Within DFT (r2SCAN), V₄InGeC₂ (space group #187) is found to have an electrons per atom (filled shells, V 3d) of 3.9, a band centre from the Fermi level (filled shells, V 3d) of -2.64 eV, an electrons per atom (filled shells, In 5s) of 1.1, a band centre from the Fermi level (filled shells, In 5s) of -6.19 eV, an electrons per atom (filled shells, In 5p) of 2.3 and a band centre from the Fermi level (filled shells, In 5p) of -3.71 eV. Within r2SCAN+rVV10, BaPuS₃ (space group #62) is found to have an electrons per atom (filled shells, Ba 5p) of 6.0, a band centre from the valence band top (filled shells, Ba 5p) of -12.23 eV, an electrons per atom (filled shells, Pu 6d) of 2.5, an electrons per atom (filled shells, Pu 5f) of 5.1, a band centre from the valence band top (filled shells, Pu 5f) of -1.38 eV and an electrons per atom (filled shells, S 3p) of 4.7. BaAg₂In₂ (space group #15) was studied in DFT (r2SCAN), where its electrons per atom (filled shells, Ba 5p) equals 6.0, its band centre from the Fermi level (filled shells, Ba 5p) equals -14.07 eV, its electrons per atom (filled shells, Ag 4d) equals 9.8, its band centre from the Fermi level (filled shells, Ag 4d) equals -5.16 eV, its electrons per atom (filled shells, In 5s) equals 1.5 and its band centre from the Fermi level (filled shells, In 5s) equals -5.40 eV. PbBi₆S₁₀ (space group #166) was studied in r2SCAN+rVV10, where its electrons per atom (filled shells, Pb 6s) equals 1.9, its band centre from the valence band top (filled shells, Pb 6s) equals -6.96 eV, its electrons per atom (filled shells, Pb 6p) equals 1.6, its electrons per atom (filled shells, Bi 6s) equals 2.0, its band centre from the valence band top (filled shells, Bi 6s) equals -10.12 eV and its electrons per atom (filled shells, Bi 6p) equals 2.2. Within r2SCAN+rVV10, BaMgCdBi2 (space group P3m1) is found to have an electrons per atom (filled shells, Ba 5p) of 6.0, a band centre from the valence band top (filled shells, Ba 5p) of -13.95 eV, an electrons per atom (filled shells, Cd 4d) of 10, a band centre from the valence band top (filled shells, Cd 4d) of -9.00 eV, an electrons per atom (filled shells, Bi 6s) of 1.8 and a band centre from the valence band top (filled shells, Bi 6s) of -10.69 eV. Within DFT (r2SCAN), KBiW₂O₈ (space group #15) is found to have an electrons per atom (filled shells, K 3p) of 6.0, a band centre from the valence band top (filled shells, K 3p) of -11.94 eV, an electrons per atom (filled shells, Bi 6s) of 1.8, a band centre from the valence band top (filled shells, Bi 6s) of -7.86 eV, an electrons per atom (filled shells, Bi 6p) of 1.1 and a band centre from the valence band top (filled shells, Bi 6p) of -4.43 eV. Li₄Ba₃As₄ (space group #71) was studied in DFT (r2SCAN), where its electrons per atom (filled shells, Ba 5p) equals 6.0, its band centre from the valence band top (filled shells, Ba 5p) equals -13.34 eV, its electrons per atom (filled shells, As 4s) equals 1.7, its band centre from the valence band top (filled shells, As 4s) equals -9.64 eV, its electrons per atom (filled shells, As 4p) equals 4.7 and its band centre from the valence band top (filled shells, As 4p) equals -1.68 eV. Sr2Pt6AlP (space group R-3m) was studied in DFT (r2SCAN), where its electrons per atom (filled shells, Pt 5d) equals 9.1, its band centre from the Fermi level (filled shells, Pt 5d) equals -3.18 eV, its electrons per atom (filled shells, Al 3p) equals 2.4, its band centre from the Fermi level (filled shells, Al 3p) equals -3.36 eV, its electrons per atom (filled shells, P 3p) equals 3.7 and its band centre from the Fermi level (filled shells, P 3p) equals -5.27 eV. Within DFT (r2SCAN), Ca₈RhPd₂ (space group #8) is found to have an electrons per atom (filled shells, Rh 4d) of 9.1, a band centre from the Fermi level (filled shells, Rh 4d) of -1.85 eV, an electrons per atom (filled shells, Pd 4d) of 9.7 and a band centre from the Fermi level (filled shells, Pd 4d) of -2.93 eV. Co₃MnO₈ (space group #166) was studied in r2SCAN+U+rVV10, where its electrons per atom (filled shells, Co 3d) equals 6.9, its band centre from the valence band top (filled shells, Co 3d) equals -3.55 eV, its electrons per atom (filled shells, Mn 3d) equals 4.8, its band centre from the valence band top (filled shells, Mn 3d) equals -3.79 eV, its electrons per atom (filled shells, O 2p) equals 4.8 and its band centre from the valence band top (filled shells, O 2p) equals -2.96 eV. Within r2SCAN+U, Cs₃PbCo₂F₉ (space group #164) is found to have an electrons per atom (filled shells, Cs 5p) of 5.9, a band centre from the valence band top (filled shells, Cs 5p) of -6.28 eV, an electrons per atom (filled shells, Pb 6s) of 1.9, a band centre from the valence band top (filled shells, Pb 6s) of -5.31 eV, an electrons per atom (filled shells, Pb 6p) of 0.7 and a band centre from the valence band top (filled shells, Pb 6p) of -4.56 eV. Within r2SCAN+rVV10, C₁₀H₁₀BrNO₃S (space group #2) is found to have an electrons per atom (filled shells, C 2p) of 2.8, a band centre from the valence band top (filled shells, C 2p) of -5.23 eV, an electrons per atom (filled shells, H 1s) of 0.7, a band centre from the valence band top (filled shells, H 1s) of -5.57 eV, an electrons per atom (filled shells, O 2p) of 4.7 and a band centre from the valence band top (filled shells, O 2p) of -3.83 eV. Sc₄Mg₃Zn (space group #123) was studied in DFT (r2SCAN), where its electrons per atom (filled shells, Sc 3d) equals 2.1, its band centre from the Fermi level (filled shells, Sc 3d) equals -1.04 eV, its electrons per atom (filled shells, Zn 3d) equals 9.9 and its band centre from the Fermi level (filled shells, Zn 3d) equals -7.16 eV. FrK₂Sb (space group #225) was studied in r2SCAN+rVV10, where its electrons per atom (filled shells, K 3p) equals 6.0, its band centre from the valence band top (filled shells, K 3p) equals -14.95 eV, its electrons per atom (filled shells, Sb 5s) equals 1.8, its band centre from the valence band top (filled shells, Sb 5s) equals -7.21 eV, its electrons per atom (filled shells, Sb 5p) equals 4.8 and its band centre from the valence band top (filled shells, Sb 5p) equals -0.42 eV. Cs₃Sc₃ZrTe₈ (space group #166) was studied in r2SCAN+rVV10, where its electrons per atom (filled shells, Te 5p) equals 4.8 and its band centre from the valence band top (filled shells, Te 5p) equals -2.22 eV. Within r2SCAN+rVV10, Sb₂AsSe (space group #8) is found to have an electrons per atom (filled shells, As 4p) of 3.5, a band centre from the Fermi level (filled shells, As 4p) of -3.49 eV, an electrons per atom (filled shells, Se 4p) of 4.4 and a band centre from the Fermi level (filled shells, Se 4p) of -3.71 eV.